First-principles data

BEEF-vdW run on AgTaNb2W4 (space group C2/m) finished: volume per atom = 17 Å3/atom
r²SCAN+rVV10 run on LiLaCoCu (space group No. 5) finished: volume per atom = 19 Å3/atom